Computed values

Calculations on a 4H-decorated Si vacancy near the Si4O5N2/Si(001) interface (distance from interface 1 into the Si: 1.0 Å) with HISS (remark: one site in one model; its rebonding leaves an atom further out short of a bond; not checked against measurements) yield a binding energy (positive if bound) relative to 4 free H atoms (charge +2 before and after) of 11.59 eV.
Calculations on a Si vacancy with added 4 H near the interface of SiO2 on 4H-SiC(11-20) (2.3 Å into the 4H-SiC from interface 1) with r2SCAN meta-GGA (remark: one site in one model; not checked against measurements) yield a binding energy (positive if bound) relative to 4 free H atoms (Fermi level at the CBM of 4H-SiC) of 13.89 eV.